Computed values

1. PdPt<sub>2</sub>Se<sub>6</sub> (P-31m): HSE calculated monolayer band gap 1.56 eV